Q: What does r²SCAN+U shifted to the HSE06 gap give for monoclinic CoLa2GeO6 (P2_1/c)?
A: The refractive index at long wavelengths is 2.07, the electronic permittivity is 4.30, the refractive index at 589 nm is 2.11, the birefringence at long wavelengths is 0.024, the birefringence at 589 nm is 0.026 and the Abbe number is 40.

Q: What does r²SCAN shifted to the HSE06 gap with spin–orbit coupling give for Ba(OCN)I (Pnma)?
A: The refractive index at long wavelengths is 1.86, the electronic permittivity is 3.45, the refractive index at 589 nm is 1.90, the birefringence at long wavelengths is 0.161, the birefringence at 589 nm is 0.170 and the Abbe number is 30.

Q: What does r²SCAN shifted to the HSE06 gap give for trigonal Ga2K2Sb2O7 (P-3m1)?
A: The refractive index at long wavelengths is 1.78, the electronic permittivity is 3.16, the refractive index at 589 nm is 1.82, the birefringence at long wavelengths is 0.050, the birefringence at 589 nm is 0.064 and the Abbe number is 25.

Task: estimate the r²SCAN+rVV10 shifted to the HSE06 gap result for C13H11ClF3NO2 (P-1).
Answer: refractive index at long wavelengths 1.73, electronic permittivity 2.99, refractive index at 589 nm 1.77, birefringence at long wavelengths 0.212, birefringence at 589 nm 0.259 and Abbe number 21

Task: estimate the r²SCAN shifted to the HSE06 gap result for monoclinic V2Mg2CuO8 (P2_1/c).
Answer: refractive index at long wavelengths 2.02, electronic permittivity 4.06, refractive index at 589 nm 2.07, birefringence at long wavelengths 0.135, birefringence at 589 nm 0.151 and Abbe number 28

Q: What does r²SCAN shifted to the HSE06 gap give for orthorhombic TiSrSi2O7 (Cmcm)?
A: The refractive index at long wavelengths is 1.73, the electronic permittivity is 3.01, the refractive index at 589 nm is 1.75, the birefringence at long wavelengths is 0.107, the birefringence at 589 nm is 0.114 and the Abbe number is 53.

Q: What does r²SCAN shifted to the HSE06 gap give for monoclinic TiInMnSe3 (P2_1/m)?
A: The refractive index at long wavelengths is 3.24, the electronic permittivity is 10.5, the refractive index at 589 nm is 4.04, the birefringence at long wavelengths is 0.165, the birefringence at 589 nm is 0.418 and the onset of direct absorption at 1 per μm is 1.51 eV.

Q: What does r²SCAN+rVV10 shifted to the HSE06 gap give for monoclinic C4H8N6 (P2_1/c)?
A: The refractive index at long wavelengths is 1.72, the electronic permittivity is 2.97, the refractive index at 589 nm is 1.76, the birefringence at long wavelengths is 0.255, the birefringence at 589 nm is 0.289 and the Abbe number is 25.

Q: What does r²SCAN+U shifted to the HSE06 gap give for SrPaMo2O8 (I-4)?
A: The refractive index at long wavelengths is 2.52, the electronic permittivity is 6.33, the refractive index at 589 nm is 2.51, the birefringence at long wavelengths is 0.103, the birefringence at 589 nm is 0.629 and the onset of direct absorption at 1 per μm is 1.42 eV.

Q: What does r²SCAN+U+rVV10 shifted to the HSE06 gap give for CsHgNiCl6 (C2)?
A: The refractive index at long wavelengths is 2.48, the electronic permittivity is 6.13, the refractive index at 589 nm is 1.69, the birefringence at long wavelengths is 1.220, the birefringence at 589 nm is 0.432 and the onset of direct absorption at 1 per μm is 0.84 eV.

Q: What does r²SCAN+rVV10 shifted to the HSE06 gap give for triclinic C6H14CuN4O12 (P-1)?
A: The refractive index at long wavelengths is 1.59, the electronic permittivity is 2.53, the refractive index at 589 nm is 1.61, the birefringence at long wavelengths is 0.297, the birefringence at 589 nm is 0.312 and the Abbe number is 57.

Task: estimate the r²SCAN shifted to the HSE06 gap result for monoclinic Ta2Zn2CuO8 (C2/c).
Answer: refractive index at long wavelengths 2.02, electronic permittivity 4.06, refractive index at 589 nm 2.05, birefringence at long wavelengths 0.069, birefringence at 589 nm 0.075 and Abbe number 37